DFT results

formula & symmetry & system & functional & remark & result \\
\hline
cubic BaSrTiNbO$_{6}$ & F-43m & - & OFR2 & doubtful: it includes the strain energy of another functional's geometry & ΔE$_{f}$ -3.16 eV/atom \\
cubic Li$_{2}$PtGa & F-43m & - & GGA-PBEsol & - & electron-phonon coupling constant λ 0.408; electron mean free path (EMFP) at room temperature 10.83 nm \\
orthorhombic ordered Sn$_{0.75}$Ge$_{0.25}$O$_{2}$ & Immm & - & optB88-vdW & - & GeO$_{2}$–SnO$_{2}$ mixing energy (P42/mnm endmembers as reference) 31.32 meV/atom \\
tetragonal LaCo$_{5}$Al$_{2}$ & I4/mmm & - & GGA-PBEsol & - & volume 12.8 Å^3/atom \\
cubic Nb$_{3}$Cu & Pm-3n & - & DFT-LDA & - & volume 15.8 Å^3/atom \\
trigonal CaMg$_{2}$N$_{2}$O$_{8}$ & P-3 & - & MACE-MPA-0 (machine-learned potential) & - & bulk elastic modulus 71 GPa \\
monoclinic FeRu$_{3}$ & C2/m & - & MACE-MPA-0 (machine-learned potential) & not the ground state; without LO-TO splitting & highest phonon wavenumber at q = 0 (without LO–TO splitting) 172 1/cm \\
tetragonal Ba$_{4}$CuZn & P4/mmm & - & r²SCAN & - & basal-plane resistivity due to electron-phonon scattering at room temperature 71.85 μΩ cm; phonon-limited electrical resistivity ρ$_{c}$ at room temperature 74.47 μΩ cm; electron-phonon coupling constant λ 0.643; electron mean free path (EMFP) at room temperature 3.196 nm \\
SnGeTi2O6 & Pm & - & HSE03 & - & computed VBM–CBM gap 3.10 eV \\
monoclinic InGaNAs & Pm & - & MS0 & - & computed VBM–CBM gap 0.00 eV \\
monoclinic Au$_{2}$N$_{2}$C$_{2}$SO & Pm & using the Ag$_{2}$N$_{2}$C$_{2}$SO cell parameters & DD-r2SCANH & - & computed VBM–CBM gap 3.53 eV \\
tetragonal Sc$_{8}$Zr$_{2}$ZnHg & I4/mmm & uniaxial strain ε = -2% along [110] & GGA-PBEsol & without LO-TO splitting & highest phonon wavenumber at q = 0 (without LO–TO splitting) 236 1/cm \\